Calculated properties

r²SCAN+rVV10 run on ordered Ga0.5Al0.5Bi (No. 122) finished: 4s orbital population per Ga atom (occupied states) = 1.2, normalized first moment of the occupied Ga 4s projected density of states about EF = -6.60 eV, 4p orbital population per Ga atom (occupied states) = 1.9, 3p orbital population per Al atom (occupied states) = 1.9, 6s orbital population per Bi atom (occupied states) = 1.6, normalized first moment of the occupied Bi 6s projected density of states about EF = -11.35 eV